Simulation summary

Crystal  Space group  Method  Remark  Highest Γ-point phonon frequency [cm-1]
Rb$_4$TeSe  P4/mmm, no. 123  r2SCAN  without LO-TO splitting  97
Sc$_2$PdAl$_3$  R-3m, no. 166  HSE12s  without LO-TO splitting  436